{"compound": "cristobalite-type BPO4", "space_group": "I-4", "method": "r²SCAN", "equilibrium crystal shape (ECS) elongation": 1.18, "flatness of the Wulff construction": 1, "area fraction of the dominant facet family in the Wulff shape [%]": 59, "surface energy weighted by Wulff facet area fractions [J m-2]": 0.87, "E_form (5 nm NP) [eV atom⁻¹]": -2.404, "equilibrium crystal shape (ECS) sphericity Ψ": 0.90}